DFT results

At the r²SCAN level, hexagonal Hf$_6$ZrTi (space group P$\bar{6}$m2) shows a total magnetic moment per atom of 0.00 μ_B/atom. At the r²SCAN level, orthorhombic Ti$_6$ON$_2$ (space group Pnnm) shows a V/N of 12.2 Å³/atom. At the r²SCAN level, monoclinic Y$_3$Hf$_4$N$_8$ (space group C2/m) shows a D$_{calc}$ of 8.98 g/cc, a formation energy ΔE$_{cp}$ relative to the most competing phases of 149 meV per atom, a cohesive energy of the solid of 6.89 eV/atom and a total DOS at the Fermi energy of 0.11 per eV per atom. According to r²SCAN, monoclinic Tb$_2$Ir$_2$Be (space group C2/c) has a V/N of 19.0 Å³/atom. According to r²SCAN, Pr3Ni13B2 (space group P6/mmm) has a shear modulus of 73 GPa and an E-modulus of 189 GPa. At the r²SCAN level, HgAu2GeSeS3 (space group Cm) shows a total magnetic moment per atom of 0.00 μ_B/atom. At the r²SCAN level, c-trizirconium tetranitride shows a bulk modulus of 194 GPa. Experiment gives it a bulk modulus of 219 GPa (cubic (c-Zr3N4)). According to r2SCAN+rVV10, BaLaZnTe3 (space group Pnma) has a D$_{calc}$ of 6.12 g/cc, a formation energy ΔE$_{cp}$ relative to the most competing phases of 134 meV per atom, a cohesive energy of the solid of 4.06 eV/atom and a total DOS at the Fermi energy of 0.35 per eV per atom.